Computed values

compound; system; functional; remark; result
cleavage of Si(SiH3)2(OH)-H at the Si-H bond by OH⁻ in the presence of N(CH3)4⁺ in aqueous solution, as a model of silicon; 3 further explicit waters, etchant at 1 mol/L, its parts already together, associative path; ωB97M-V/SMD//B3LYP-D4; "this method missed its lab check; no saddle was found, so a constrained structure stands in for it"; relative electronic energy of TS2 (Si-H scission, separated reactants as zero) -21.9 kJ mol⁻¹
aqueous hydrolysis of the silicon model compound Si(SiH3)2(OH)-SiH3 at the Si-Si bond; 6 further explicit waters, in pure water, associative path; ωB97M-V/SMD//B3LYP-D4; this method missed its lab check; TS2 electronic energy (H transfer, vs. free reactants) 38.2 kJ mol⁻¹
oxalic-acid wet-etch step cleaving the Mo-O bond of MoO2(OH)-OMoO2OH, a cluster representing MoO3, in water; 3 further explicit waters, etchant at 1 mol/L, a path on which the metal first binds the new group; ωB97M-V/SMD//B3LYP-D4; "this method missed its lab check; no saddle was found, so a constrained structure stands in for it; includes the metal's uptake of water; the metal may hold too few waters; forms with a further bridge, which can be much lower, were left out"; E_elec of the Mo–O bond-forming transition state TS2 relative to the sum of the isolated reactant energies -65.6 kJ mol⁻¹
aqueous cleavage of the Sn-O bond of Sn(CH3)(OH)2-OSn(OH)2CH3 (a cluster model of a tin-oxo resist) by oxalic acid; 3 further explicit waters, etchant at 1 mol/L, a path on which the metal first binds the new group; ωB97M-V/SMD//B3LYP-D4; "this method missed its lab check; the vibrations don't confirm a saddle; includes the metal's uptake of water; the metal may hold too few waters; forms with a further bridge, which can be much lower, were left out"; E_elec of the Sn–O bond-forming transition state TS2 relative to the sum of the isolated reactant energies -117.2 kJ mol⁻¹
wet-etch scission of the Si-N bond in the silicon-rich nitride cluster Si(SiH3)3-NHSiH3 by HF; 3 further explicit waters, etchant at 1 mol/L, associative path; ωB97M-V/SMD//B3LYP-D4; "this method missed its lab check; no saddle was found, so a constrained structure stands in for it"; relative electronic energy of TS2 (Si-N scission, separated reactants as zero) -22.5 kJ mol⁻¹
HF2⁻ attack on a ZrF3-OZr(OH)3 cluster representing ZrO2 with Zr–O bond rupture in aqueous medium; 3 further explicit waters, etchant at 1 mol/L, a path on which the metal first binds the new group; ωB97M-V/SMD//B3LYP-D4; "this method missed its lab check; includes the metal's uptake of water; the metal may hold too few waters; forms with a further bridge, which can be much lower, were left out"; electronic energy of the second transition state relative to the separated reactants (Zr-F forms and Zr-O breaks) -192.5 kJ/mol
the aqueous cleavage of the Si-Ge bond of SiH3-GeH3 (a cluster model of SiGe) by F⁻ with NH4⁺; 3 further explicit waters, etchant at 1 mol/L, its parts already together, associative path; ωB97M-V/SMD//B3LYP-D4; "this method missed its lab check; no saddle was found, so a constrained structure stands in for it"; "relative electronic energy of TS2 (Si-Ge scission, separated reactants as zero) 21.3 kJ mol⁻¹; ΔEel(TS3, Si–O formation) vs. separated reactants 21.9 kJ mol⁻¹"